Computed values

- PdAg2 (C2/m), dilute Se solute: DFT-r2SCAN Ag-site substitutional solution enthalpy of Se -0.02 eV, enthalpy of solution of Se substituting for Ag at the solubility limit 0.69 eV, change in supercell volume on replacing one silver atom with selenium 4.4 Å³, solute–vacancy binding energy of Se substituting for Ag 0.25 eV